Computed values

LAK on r2SCAN geometries run on amorphous InGaZnO₄ with a low mass density of 5.53 g cm⁻³, 24 Zn atoms, defect-free, melt-quenched sample 6 (remark: such values missed their lab check; a learned potential made the glass) finished: mean size of the quadrupole coupling C_Q of ⁶⁷Zn (over all) = 23.1 MHz, mean size of the quadrupole coupling C_Q of ⁶⁷Zn (over the 20 bonded to 4 O) = 24.1 MHz, mean size of the quadrupole coupling C_Q of ⁶⁷Zn (over the 4 bonded to 5 O) = 17.6 MHz